DFT results

Crystal  Symmetry  System  Method  Remark  Density of states within about 0.2 eV of the Fermi level [states/eV per atom]
Cu  Fm-3m  +2% biaxial strain in the (001) plane  r2SCAN meta-GGA  doubtful: the differences between the cells may be largely numerical noise or rounding  0.280